Computed values

## HfO2(-111) (monoclinic, fluorinated, 18.3 F/nm²), one impact of a neutral 50 eV Ne atom, incidence ⊥ surface, F 1.14 Å off the incident axis at height 1.0 Å, Hf 1.30 Å off it at depth 0.5 Å, slab T = 0 K, depth from the top host atom (+ below, − above)
r2SCAN molecular dynamics results
remark: one trajectory, not a mean
kinetic energy of the projectile (at 435 fs): 0.49 eV

## clean Mo(110), one impact of a neutral 25 eV Ne atom, 0° off-normal, 0 K slab, initial line of flight 0.87 Å from Mo in the top layer and 0.84 Å from Mo at z = 2.1 Å, depth z positive into the slab from the outermost host atom
r2SCAN molecular dynamics results
remark: one trajectory, not a mean
kinetic energy of the projectile (at 33.5 fs): 9.78 eV
kinetic energy of the projectile (at 45.8 fs): 13.67 eV
kinetic energy of the projectile (at 51.4 fs): 14.08 eV
kinetic energy of the projectile (at 57 fs): 14.21 eV
kinetic energy of the projectile (at 68.1 fs): 14.19 eV

## bare alpha-Al2O3(0001), one impact of a neutral 25 eV Ar atom, incident along the normal, on a line that passes 0.74 Å from O 0.1 Å below the top and 1.36 Å from Al at the top, slab at 0 K, depths below the host's highest atom, negative above it
r2SCAN molecular dynamics results
remark: the total energy wasn't well conserved; one trajectory, not a mean
kinetic energy of the projectile (at 72 fs): 1.81 eV
kinetic energy of the projectile (at 90.6 fs): 2.41 eV
kinetic energy of the projectile (at 109.1 fs): 2.66 eV
kinetic energy of the projectile (at 126.5 fs): 2.79 eV
kinetic energy of the projectile (at 142.9 fs): 2.80 eV

## α-quartz SiO2(0001) with 9.7 geminal silanols per nm², one impact of a neutral 25 eV Ar atom, incident along the normal, on a line that passes 1.53 Å from O at the top and 1.77 Å from H 0.1 Å below the top, slab at 0 K, depths below the host's highest atom, negative above it
r2SCAN molecular dynamics results
remark: the total energy wasn't well conserved; one trajectory, not a mean
kinetic energy of the projectile (at 33.9 fs): 8.22 eV
kinetic energy of the projectile (at 46.9 fs): 4.38 eV
kinetic energy of the projectile (at 106 fs): 0.88 eV
kinetic energy of the projectile (at 163.2 fs): 0.80 eV
kinetic energy of the projectile (at 212.1 fs): 2.22 eV
kinetic energy of the projectile (at 248.9 fs): 2.49 eV

## (111) face of copper, initially clean, with 9.1 Cl per nm² added, one impact of a neutral 15 eV Ar atom, incident along the normal, aimed at a point 0.1 Å from the highest atom, which is Cl, on a line that passes 0.11 Å from Cl 1.6 Å above the top and 1.10 Å from Cu 0.4 Å below the top, slab at 0 K, depths below the host's highest atom, negative above it
r2SCAN molecular dynamics results
remark: one trajectory, not a mean
kinetic energy of the projectile (at 1.3 fs): 15.01 eV
kinetic energy of the projectile (at 8.9 fs): 14.90 eV
kinetic energy of the projectile (at 16.7 fs): 13.95 eV
kinetic energy of the projectile (at 25.1 fs): 8.37 eV
kinetic energy of the projectile (at 29.5 fs): 4.10 eV
kinetic energy of the projectile (at 58.3 fs): 0.49 eV

## bare W(100), one impact of a neutral 25 eV He atom, incident along the normal, on a line that passes 1.63 Å from W at the top and 1.06 Å from W 1.5 Å below the top, slab at 0 K, depths below the host's highest atom, negative above it
r2SCAN molecular dynamics results
remark: one trajectory, not a mean
kinetic energy of the projectile (at 12.2 fs): 15.41 eV
kinetic energy of the projectile (at 14.7 fs): 15.51 eV
kinetic energy of the projectile (at 26.1 fs): 1.49 eV
kinetic energy of the projectile (at 56.6 fs): 10.54 eV
kinetic energy of the projectile (at 114 fs): 6.09 eV
kinetic energy of the projectile (at 215 fs): 2.46 eV

## substrate-free single-layer h-BN, one impact of a neutral 5 eV H atom, θ = 0°, impact point 0.1 Å from the uppermost B atom, impact parameter 0.10 Å to a top-level B and 1.38 Å to a top-level N, Ts = 0 K, depth positive below the highest host atom, negative above
r2SCAN molecular dynamics results
remark: one trajectory, not a mean
kinetic energy of the projectile (at 12.7 fs): 4.24 eV
kinetic energy of the projectile (at 14.9 fs): 4.31 eV